First-principles data

The point defect C_Mg in magnesium monoxide (charge state -2, 2 unpaired electrons, off-site C resembling a vacancy-interstitial pair) was studied in PBEsol (partly with r2SCAN force constants) + T-matrix (remark: not checked against measurements; the defect's scattering is probably a little low; a weak resonance can come from the cell's size; leaves out scattering by the defect's spin or reorientation), where its resonant phonon-scattering frequency equals 2.5 THz.
Within transition-state theory on RPBE with r2SCAN+rVV10's prefactor, a single Cu adatom on one layer of pseudomorphic Re on Ru(0001) (remark: not checked against measurements; the added element's arrangement is assumed) is found to have a rate per path of hopping in the easiest direction (25 °C) of 2e+10 s⁻¹ and a rate per path of hopping in the easiest direction (100 °C) of 5.1e+10 s⁻¹.
Within RPBE ΔSCF on r2SCAN+rVV10 geometries, a surface Ti atom (bonded to 8 Si, and to Cl and Zr of the adsorbate; level with the adsorbate-free surface's top heavy atom; one of 2 alike) beside intact adsorbed ZrCl4 on pristine C54 TiSi2(001) (adsorbed at a surface density of 0.64 × 10¹⁴ per cm²) (remark: its lab check passed, but had no case like this; the thin slab distorts; the surface is metastable, as it has a lower form; partly dissociated, with a bond stretched by over 18%) is found to have a core-level Ti 2p3/2 binding-energy shift (relative to the substrate's own line) of 0.56 eV.
The point defect Ni_i in molybdenum mononitride [Pnma, #62] was studied in r2SCAN meta-GGA (remark: not checked against measurements; the perfect host can distort, which makes this less sure), where its solution energy (against bulk Ni) equals 4.81 eV.
Within transition-state theory on r2SCAN+rVV10, the reaction O-H* + PH3 → O-PH2* + H2 on amorphous SiO2 with 4.1 OH/nm² (A = 1.45 nm², P = 10 Pa) (remark: this method missed its lab check on sticking probabilities; one patch of a glass that a learned potential made; the slab has a lower form) is found to have a Arrhenius activation energy of the reaction from the adsorbed state (250 °C) of 2.84 eV, a log10 of the prefactor of the reaction from the adsorbed state in s⁻¹ (250 °C) of 11.0, a log10 of the rate constant of the reaction from the adsorbed state in s⁻¹ (250 °C) of -16.3, a log10 of the reverse rate constant in s⁻¹ (250 °C) of -12.5 and a log10 of the reaction probability per collision (250 °C) of -27.6.
oxygen vacancy (V_O) in the vicinity of the Al2O3/Al0.25Ga0.75N(0001) interface (N-face (000-1) Al0.25Ga0.75N/a-Al2O3 interface 2, site 1.7 Å into the Al2O3, bonded to 3 Al, EF = E_VBM of Al0.25Ga0.75N, μ from O2 molecules) was studied in HISS (remark: one site in one model; the defect moves or rebonds away from this site; not checked against measurements), where its formation energy (charge 0) equals 6.57 eV.
O_i in a-InGaZnO4 (at a site where it rests at charge 0 as a peroxide ion, with O bonded to Ga at 1.91 Å, Ga at 2.08 Å, and O bonded to Zn at 2.00 Å, In at 2.17 Å, Fermi level at the conduction band minimum, against ½O2) was studied in HSE06 hybrid DFT (remark: a learned potential made the glass; not checked against measurements, and a related check on crystals missed; one site in one model), where its formation energy (charge 0) equals 1.07 eV.
The removal of one surface atom as Mo(g) on initially bare Mo(100), after adsorbing 1.3 Cl per nm² (0.79 nm² cell) was studied in r2SCAN+rVV10 (remark: not checked against measurements; a rebuilt layer, which a real surface needn't reach; an upper bound; r2SCAN+rVV10's magnetism here may be an artefact), where its removal energy (at the easiest site found, with any ligands taken from the surface) equals 6.37 eV.
Within harmonic transition-state theory on RPBE//rev-vdW-DF2, the surface reaction CH3C(CH3)N_ads → CH3CN_ads + CH3_ads at the N/Ti-terminated (100) surface of TiN is found to have a log10 of the forward rate constant in s⁻¹ (200 °C) of -4.7, a log10 of the forward rate constant in s⁻¹ (300 °C) of -1.6, a log10 of the forward rate constant in s⁻¹ (400 °C) of 0.5 and a log10 of the backward rate constant in s⁻¹ (300 °C, per site at unit coverages) of 3.2.
Within PBEsol on HSE06 geometries, the point defect C_i in beta-gallium sesquioxide [C2/m, #12] (charge +3, spin 1/2, about Cs symmetry, nucleus: Ga with 4 O at 1.79 to 1.96 Å, 2.68 Å from the atom with the most spin) (remark: this charge is never the stable one; the isotropic part lacks core polarization) is found to have an isotropic ⁶⁹Ga hyperfine coupling a of 226 MHz and an axial ⁶⁹Ga hyperfine coupling b (A∥ = a + 2b) of 7.00 MHz.
Ni-for-N substitution in a suspended h-BN monolayer was studied in r2SCAN+rVV10 (remark: the conduction band edge is a weakly bound state; such values missed their lab check), where its transition level below conduction band (+1/0) equals 3.65 eV and its transition level below conduction band (0/-1) equals 0.74 eV.
Within r2SCAN+rVV10, the band of the antisymmetric deformation of SiH3 bonded to Ge (4 modes per cell) at the reacting site after the step Si2H6(g) → SiH3* + SiH3* (at two bonded surface atoms (bare Ge and bare Ge)) on otherwise H-covered Si(110) (1.3 nm² cell) (remark: not checked against measurements; this method's intensities are noisy on Si and Ge, and weak ones by twofold or more; the product may have lower forms) is found to have an infrared intensity (per cell, field normal to the surface) of 4.0 km/mol.